Simulation summary

Calculations on RhVO4 (P21) with r2SCAN+rVV10 yield a ΔEf of -1.9 eV per atom.